First-principles data

According to rev-vdW-DF2, the reaction SiCl$_2$CH$_2$CHCH$_2$* → CH$_2$CHCH$_2$* + SiCl$_2$* on Ni-terminated δ-Ni$_2$Si(100) (axes b < a < c) has a d(C–Si) at the transition state for the bond being cleaved of 2.12 Å, an imaginary frequency of the transition state (magnitude, rigid slab) of 46 1/cm, a q$_{Bader}$(ads) at the TS of -0.18 e and a ZPE difference between transition state and initial state of -0.04 eV.
According to rev-vdW-DF2, SiICH$_3$* dissociation to CH$_3$* + SiI* on TaSi$_2$(10$\bar{1}$2)-Si (remark: the surface itself rearranges) has a d(C–Si) at the transition state for the bond being cleaved of 2.54 Å, an imaginary frequency of the transition state (magnitude, rigid slab) of 135 1/cm, a q$_{Bader}$(ads) at the TS of -0.62 e and a ZPE difference between transition state and initial state of -0.05 eV.
According to rev-vdW-DF2, EtCp–SiCl$_3$ bond scission in adsorbed cyclo[C(CH$_2$CH$_3$)(SiCl$_3$)CHCHCHCH] on Ni/Si-terminated NiSi(111) (both fragments adsorbed) (remark: a lower path, on which other bonds change too, may exist) has a d(C–Si) at the transition state for the bond being cleaved of 3.15 Å, an imaginary frequency of the transition state (magnitude, rigid slab) of 85 1/cm, a q$_{Bader}$(ads) at the TS of -1.21 e and a ZPE difference between transition state and initial state of -0.06 eV.